First-principles data

LAK on r²SCAN geometries gives a Zn atom (bonded to 5 O; 2.88 Å from the defect) at two interstitial H from a split H2 (charge 0; as one H on metal and a hydroxyl; the metals nearest to either H are Zn at 1.6 Å, Ga at 2.4 Å, Zn at 2.5 Å, Ga at 2.6 Å and Zn at 2.7 Å) in amorphous InGaZnO₄ with a low mass density of 5.53 g cm⁻³ (remark: such values missed their lab check; a learned potential made the glass; the sign means little, as η is near 1) a ⁶⁷Zn quadrupolar coupling constant C_Q of -17.4 MHz.
r²SCAN with semicore states predicts that a Zn atom (bonded to 4 O at 1.95 to 2.05 Å) (the 2nd highest in coupling of 3 such) in amorphous In-Ga-Zn-O (In:Ga:Zn = 1:1:4) (defect-free, quenched sample 5) (remark: such values missed their lab check; a learned potential made the glass; the sign means little, as η is near 1) has a ⁶⁷Zn quadrupolar coupling constant C_Q of 14.9 MHz.
HSE06 on r²SCAN geometries predicts that a Zn atom (bonded to 3 O; to 4 O without the defect; 3.12 Å from the defect) at interstitial H (charge -1; as a hydroxyl; nearest metals Zn at 2.5 Å, Zn at 2.6 Å, Ga at 2.7 Å, In at 2.7 Å and In at 2.8 Å) in amorphous In-Ga-Zn-O (In:Ga:Zn = 5:1:6) (remark: such values missed their lab check; a learned potential made the glass; it may ionize in a larger cell; metals trap two of the electrons, and in HSE06 such forms are almost never as stable as charge +1; includes a lasting rearrangement of the glass) has a ⁶⁷Zn quadrupolar coupling constant C_Q of 28.5 MHz.
r²SCAN with semicore states gives a Zn atom (bonded to 5 O at 1.93 to 2.30 Å) in amorphous In-Ga-Zn oxide (In:Ga:Zn = 1:2:1) (defect-free, quenched sample 7) (remark: such values missed their lab check; a learned potential made the glass) a ⁶⁷Zn quadrupolar coupling constant C_Q of 20.9 MHz.
DFT-r2SCAN predicts that a Zn atom (bonded to 4 O; 3.43 Å from the defect) at an O vacancy with one H 3.1 Å away (charge -1; as H on metal; the missing O was bonded to 2 Ga and 1 Zn; the metals nearest to the vacant site are In at 1.8 Å, Zn at 2.1 Å, Ga at 2.7 Å, In at 3.0 Å and Ga at 3.1 Å) in amorphous In-Ga-Zn-O (In:Ga:Zn = 1:1:2) (remark: such values missed their lab check; a learned potential made the glass; it may ionize in a larger cell; metals trap two of the electrons, and in HSE06 such forms are almost never as stable as charge +1; the sign means little, as η is near 1) has a ⁶⁷Zn quadrupolar coupling constant C_Q of -15.9 MHz and a η (EFG) of 0.94.
HSE06 on r²SCAN geometries predicts that a Zn atom (bonded to 3 O; to 4 O without the defect; 2.32 Å from the defect) at interstitial H (charge -1; as a hydroxyl; nearest metals Zn at 2.2 Å, Zn at 2.3 Å, Zn at 2.4 Å, Zn at 2.4 Å and Zn at 2.5 Å) in amorphous In-Zn-O with In:Zn = 1:5 (remark: such values missed their lab check; a learned potential made the glass; metals trap two of the electrons, and in HSE06 such forms are almost never as stable as charge +1; includes a lasting rearrangement of the glass) has a ⁶⁷Zn quadrupolar coupling constant C_Q of -19.6 MHz.
LAK on r²SCAN geometries gives a Zn atom (bonded to 5 O at 1.98 to 2.39 Å) in amorphous In-Zn-O with In:Zn = 1:2 (defect-free, quenched sample 7) (remark: such values missed their lab check; a learned potential made the glass) a ⁶⁷Zn quadrupolar coupling constant C_Q of 35.7 MHz.
LAK on r²SCAN geometries gives a Zn atom (bonded to 4 O; 2.47 Å from the defect) at interstitial H (charge -1; as a hydroxyl; nearest metals Zn at 2.4 Å, Zn at 2.5 Å, Zn at 2.8 Å, Zn at 2.8 Å and Zn at 2.8 Å) in amorphous In-Zn oxide (In:Zn = 1:1) (remark: such values missed their lab check; a learned potential made the glass; it may ionize in a larger cell; metals trap two of the electrons, and in HSE06 such forms are almost never as stable as charge +1) a ⁶⁷Zn quadrupolar coupling constant C_Q of 25.1 MHz.
DFT-r2SCAN gives a Zn atom (bonded to 4 O; 2.43 Å from the defect) at interstitial H (charge -1; as a hydroxyl; nearest metals Zn at 2.4 Å, In at 2.5 Å, Zn at 2.7 Å, In at 2.9 Å and In at 3.0 Å) in amorphous In-Ga-Zn-O (In:Ga:Zn = 2:1:2) (remark: such values missed their lab check; a learned potential made the glass; it may ionize in a larger cell; metals trap two of the electrons, and in HSE06 such forms are almost never as stable as charge +1) a ⁶⁷Zn quadrupolar coupling constant C_Q of -27.0 MHz and a η (EFG) of 0.59.
LAK on r²SCAN geometries predicts that a Zn atom (bonded to 3 O; 2.42 Å from the defect) at interstitial H (charge -1; as a hydroxyl; nearest metals Zn at 2.3 Å, Zn at 2.3 Å, Zn at 2.4 Å, Zn at 2.4 Å and Zn at 2.5 Å) in amorphous Ga-Zn-O with Ga:Zn = 1:5 (remark: such values missed their lab check; a learned potential made the glass; it may ionize in a larger cell; metals trap two of the electrons, and in HSE06 such forms are almost never as stable as charge +1; includes a lasting rearrangement of the glass) has a ⁶⁷Zn quadrupolar coupling constant C_Q of -23.4 MHz.
LAK on r²SCAN geometries predicts that a Zn atom (bonded to 4 O at 1.94 to 2.04 Å) in amorphous Ga-Zn-O with Ga:Zn = 1:2 (defect-free, quenched sample 5) (remark: such values missed their lab check; a learned potential made the glass; the sign means little, as η is near 1) has a ⁶⁷Zn quadrupolar coupling constant C_Q of 14.3 MHz.
LAK on r²SCAN geometries gives a Zn atom (bonded to 4 O; 3.68 Å from the defect) at interstitial H (charge -1; as a hydroxyl; nearest metals Zn at 2.6 Å, Zn at 2.6 Å, Zn at 2.6 Å, Ga at 2.6 Å and Zn at 2.8 Å) in amorphous In-Ga-Zn-O (In:Ga:Zn = 1:3:6) (remark: such values missed their lab check; a learned potential made the glass; it may ionize in a larger cell; metals trap two of the electrons, and in HSE06 such forms are almost never as stable as charge +1; includes a lasting rearrangement of the glass) a ⁶⁷Zn quadrupolar coupling constant C_Q of 16.2 MHz.
r²SCAN with semicore states gives a Zn atom (bonded to 4 O at 1.98 to 2.02 Å) in amorphous Ga-Zn-O with Ga:Zn = 2:1 (defect-free, quenched sample 7) (remark: such values missed their lab check; a learned potential made the glass) a ⁶⁷Zn quadrupolar coupling constant C_Q of 12.5 MHz.
DFT-r2SCAN gives a Zn atom (bonded to 4 O; 3.93 Å from the defect) at an O vacancy holding two H (charge +2; as one H on metal and a hydroxyl; the missing O was bonded to 1 In and 3 Zn; nearest metals In at 1.9 Å, Zn at 2.2 Å, Zn at 2.2 Å, Zn at 2.3 Å and In at 3.3 Å) in amorphous In-Zn-O with In:Zn = 1:3 (remark: such values missed their lab check; a learned potential made the glass) a ⁶⁷Zn quadrupolar coupling constant C_Q of 16.2 MHz and a η (EFG) of 0.41.
LAK on r²SCAN geometries predicts that a Zn atom (bonded to 4 O; to 5 O without the defect; 2.21 Å from the defect) at an O vacancy (charge 0; the missing O was bonded to 1 In, 1 Ga and 2 Zn; nearest metals In at 1.7 Å, Zn at 1.9 Å, Zn at 2.2 Å, Ga at 2.6 Å and In at 3.6 Å) in amorphous In-Ga-Zn oxide (In:Ga:Zn = 3:2:1) (remark: such values missed their lab check; a learned potential made the glass; includes a lasting rearrangement of the glass) has a ⁶⁷Zn quadrupolar coupling constant C_Q of 13.4 MHz.
HSE06 on r²SCAN geometries predicts that a Zn atom (bonded to 4 O and 1 H; to 4 O without the defect; 2.11 Å from the defect) at interstitial H (charge -1; as H on metal; nearest metals Ga at 1.5 Å, Zn at 2.1 Å, Ga at 2.7 Å, Zn at 2.9 Å and Ga at 3.1 Å) in amorphous Ga-Zn-O with Ga:Zn = 1:1 (remark: such values missed their lab check; a learned potential made the glass; usually not the lowest form at this charge) has a ⁶⁷Zn quadrupolar coupling constant C_Q of -23.6 MHz.
DFT-r2SCAN predicts that a Zn atom (bonded to 4 O; 2.29 Å from the defect) at an O vacancy holding one H (charge +1; as H on metal; the missing O was bonded to 2 In and 2 Zn; nearest metals Zn at 1.5 Å, In at 2.2 Å, In at 2.3 Å, Zn at 2.3 Å and Zn at 3.4 Å) in amorphous In-Ga-Zn-O (In:Ga:Zn = 3:1:1) (remark: such values missed their lab check; a learned potential made the glass) has a ⁶⁷Zn quadrupolar coupling constant C_Q of 23.8 MHz and a η (EFG) of 0.68.
LAK on r²SCAN geometries gives a Zn atom (bonded to 4 O; 2.45 Å from the defect) at interstitial H (charge -1; as H on metal; nearest metals Ga at 1.6 Å, Zn at 2.4 Å, Ga at 2.8 Å, Zn at 2.9 Å and Ga at 3.0 Å) in amorphous In-Ga-Zn oxide (In:Ga:Zn = 1:4:1) (remark: such values missed their lab check; a learned potential made the glass; usually not the lowest form at this charge; the sign means little, as η is near 1) a ⁶⁷Zn quadrupolar coupling constant C_Q of -28.0 MHz.
DFT-r2SCAN predicts that a Zn atom (bonded to 4 O; to 5 O without the defect; 2.41 Å from the defect) at an O vacancy (charge +2; the missing O was bonded to 3 In and 1 Zn; nearest metals In at 2.0 Å, Zn at 2.4 Å, In at 2.5 Å, In at 2.6 Å and Zn at 3.2 Å) in amorphous In-Zn-O with In:Zn = 2:1 (remark: such values missed their lab check; a learned potential made the glass) has a ⁶⁷Zn quadrupolar coupling constant C_Q of -21.1 MHz and a η (EFG) of 0.87.
DFT-r2SCAN predicts that a Zn atom (bonded to 4 O; 3.74 Å from the defect) at an O vacancy (charge 0; the missing O was bonded to 3 In; nearest metals In at 1.6 Å, In at 1.9 Å, In at 2.1 Å, In at 3.6 Å and In at 3.6 Å) in amorphous In-Zn-O with In:Zn = 5:1 (remark: such values missed their lab check; a learned potential made the glass) has a ⁶⁷Zn quadrupolar coupling constant C_Q of -25.2 MHz and a η (EFG) of 0.83.
DFT-r2SCAN gives a Zn atom (neighbours O at 1.91, 1.95 and 2.07 Å; H at 1.65 Å; nearest metal Zn at 2.72 Å; 1.65 Å from the defect) at an O vacancy with one H 2.8 Å away (charge -1; as H on metal; the missing O was bonded to 2 In, 1 Ga and 1 Zn; the metals nearest to the vacant site are In at 1.5 Å, In at 2.1 Å, Zn at 2.2 Å, Ga at 2.2 Å and Ga at 3.4 Å) in amorphous In-Ga-Zn-O (In:Ga:Zn = 3:1:2) (remark: such values missed their lab check; a learned potential made the glass; metals trap two of the electrons, and in HSE06 such forms are almost never as stable as charge +1) a ⁶⁷Zn quadrupolar coupling constant C_Q of 27.1 MHz and a η (EFG) of 0.28.
LAK on r²SCAN geometries predicts that a Zn atom (bonded to 4 O; 3.67 Å from the defect) at an O vacancy (charge 0; the missing O was bonded to 1 In, 1 Ga and 2 Zn; nearest metals Zn at 1.6 Å, Zn at 1.6 Å, In at 2.0 Å, Ga at 2.3 Å and Zn at 3.3 Å) in amorphous In-Ga-Zn-O (In:Ga:Zn = 2:1:3) (remark: such values missed their lab check; a learned potential made the glass) has a ⁶⁷Zn quadrupolar coupling constant C_Q of 20.4 MHz.
LAK on r²SCAN geometries gives a Zn atom (bonded to 4 O; 3.48 Å from the defect) at an O vacancy (charge 0; the missing O was bonded to 2 Ga and 1 Zn; nearest metals Ga at 1.3 Å, Zn at 1.8 Å, Ga at 2.4 Å, Ga at 2.9 Å and Zn at 3.5 Å) in amorphous Ga-Zn-O with Ga:Zn = 5:1 (remark: such values missed their lab check; a learned potential made the glass) a ⁶⁷Zn quadrupolar coupling constant C_Q of 16.9 MHz.
LAK on r²SCAN geometries predicts that a Zn atom (bonded to 3 O; to 4 O without the defect; 1.77 Å from the defect) at an O vacancy (charge 0; the missing O was bonded to 2 Ga and 1 Zn; nearest metals Ga at 1.5 Å, Zn at 1.8 Å, In at 2.5 Å, Ga at 3.0 Å and Zn at 3.2 Å) in amorphous In-Ga-Zn-O (In:Ga:Zn = 2:3:1) (remark: such values missed their lab check; a learned potential made the glass; the sign means little, as η is near 1) has a ⁶⁷Zn quadrupolar coupling constant C_Q of -16.8 MHz.